Relaxed structures from a DFT study of gaseous Fe(CO)3(PF3); name: tricarbonyl(trifluorophosphine)iron

They can include metastable forms and fragments. An ion may have rearranged or come apart. Learned potentials proposed many of the starting structures.

The neutral form of Fe(CO)3(PF3) (3 C, 3 F, 1 Fe, 3 O and 1 P atoms, triplet), relaxed in ωB97X-D3(BJ):
11
pbc="F F F"
Fe 0.409 0.718 0.245
C -0.818 1.482 1.425
O -1.592 1.876 2.155
C 1.149 -0.564 1.332
O 1.602 -1.363 2.003
C 1.732 0.864 -1.061
O 2.528 0.879 -1.87
F -0.297 -1.855 -1.51
P -0.897 -0.603 -0.779
F -2.022 -1.35 0.019
F -1.793 -0.085 -1.96

The cation of Fe(CO)3(PF3) (3 C, 3 F, 1 Fe, 3 O and 1 P atoms, charge +1, doublet), relaxed in ωB97X-D3(BJ):
11
pbc="F F F"
Fe 0.488 -0.074 0.245
C 0.153 -1.927 0.374
O -0.048 -3.028 0.451
C 0.807 1.782 0.116
O 0.995 2.886 0.04
C 2.199 -0.322 1.022
O 3.211 -0.468 1.481
F -2.594 -0.818 -0.397
P -1.498 0.219 -0.699
F -1.478 0.216 -2.237
F -2.234 1.535 -0.396

The anion of Fe(CO)3(PF3) (3 C, 3 F, 1 Fe, 3 O and 1 P atoms, charge -1, doublet), relaxed in ωB97X-D3(BJ):
11
pbc="F F F"
Fe 0.53 0.418 0.441
C -0.632 1.41 1.355
O -1.424 2.032 1.924
C 1.303 -0.951 1.278
O 1.775 -1.871 1.797
C 1.418 1.188 -0.897
O 1.964 1.666 -1.797
F -0.944 -2.232 -0.569
P -0.812 -0.641 -0.675
F -2.389 -0.387 -0.582
F -0.787 -0.633 -2.275

The neutral form of Fe(CO)2(PF3) (2 C, 3 F, 1 Fe, 2 O and 1 P atoms, triplet), relaxed in ωB97X-D3(BJ):
9
pbc="F F F"
Fe -0.624 -0.586 0.908
C -1.923 -0.435 -0.38
O -2.695 -0.278 -1.205
C -0.537 1.128 1.559
O -0.479 2.218 1.888
F 2.558 -0.466 0.259
P 1.102 -0.557 -0.332
F 1.398 -1.687 -1.387
F 1.201 0.664 -1.31

The cation of Fe(CO)2(PF3) (2 C, 3 F, 1 Fe, 2 O and 1 P atoms, charge +1, quartet), relaxed in ωB97X-D3(BJ):
9
pbc="F F F"
Fe -0.442 -0.434 0.667
C -2.198 -0.857 -0.242
O -3.165 -1.077 -0.759
C -0.539 0.997 2.092
O -0.59 1.8 2.869
F 2.755 0.027 -0.227
P 1.35 -0.182 -0.82
F 1.611 -1.315 -1.83
F 1.219 1.04 -1.75

The anion of Fe(CO)2(PF3) (2 C, 3 F, 1 Fe, 2 O and 1 P atoms, charge -1, doublet), relaxed in ωB97X-D3(BJ):
9
pbc="F F F"
Fe -0.645 0.16 0.328
C -1.854 -1.068 -0.125
O -2.607 -1.892 -0.454
C -0.901 1.618 1.326
O -1.042 2.579 1.965
F 1.893 -1.659 -0.36
P 1.185 -0.215 -0.476
F 1.4 -0.071 -2.065
F 2.57 0.549 -0.138
